Computed values

Ge₈Si₅Sn₃ in R3m, Si_Ge× (site 7 of 8), 48-atom simulation cell | r²SCAN | mean outward shift of the defect site's first shell of neighbours -0.036 Å | largest shift of a host atom 0.040 Å
CSi₃Sn₂ in Cm, V_Si× (site 3 of 3), 36-atom simulation cell | r²SCAN | mean outward shift of the defect site's first shell of neighbours -0.100 Å | largest shift of a host atom 0.336 Å